spinel cadmium aluminum selenide
functional: the Wannier-Mott model (on r²SCAN's masses and permittivity)
Wannier exciton Bohr radius a_X: 42.3 angstrom
excitonic binding energy E_B from the Mott–Wannier model: 0.024 eV

Hg3AsSe4I (space group P63mc)
functional: the Wannier-Mott model (on r²SCAN's masses and permittivity)
Wannier exciton Bohr radius a_X: 31.8 angstrom
excitonic binding energy E_B from the Mott–Wannier model: 0.026 eV

RbNbO₂ (space group P6₃/mmc, hexagonal)
functional: the Wannier-Mott model (on r²SCAN's masses and permittivity)
Wannier exciton Bohr radius a_X: 9.3 angstrom
excitonic binding energy E_B from the Mott–Wannier model: 0.100 eV

GaSe (space group P-6m2)
functional: the Wannier-Mott model (on r²SCAN's masses and permittivity)
Wannier exciton Bohr radius a_X: 22.1 angstrom
excitonic binding energy E_B from the Mott–Wannier model: 0.057 eV

Li₂Sn₂S₃ (space group R3̄m, rhombohedral)
functional: the Wannier-Mott model (on r²SCAN's masses and permittivity)
Wannier exciton Bohr radius a_X: 38.2 angstrom
excitonic binding energy E_B from the Mott–Wannier model: 0.019 eV

NaCuTe (space group Pnma)
functional: the Wannier-Mott model (on r²SCAN's masses and permittivity)
Wannier exciton Bohr radius a_X: 53.5 angstrom
excitonic binding energy E_B from the Mott–Wannier model: 0.016 eV

ordered GeSe₀.₅S₀.₅ (space group R3m, rhombohedral)
functional: the Wannier-Mott model (on r²SCAN's masses and permittivity)
Wannier exciton Bohr radius a_X: 126.2 angstrom
excitonic binding energy E_B from the Mott–Wannier model: 0.002 eV

LiInS₂ (lithium thioindate) (space group P4̄m2, tetragonal)
functional: the Wannier-Mott model (on r²SCAN's masses and permittivity)
Wannier exciton Bohr radius a_X: 14.2 angstrom
excitonic binding energy E_B from the Mott–Wannier model: 0.108 eV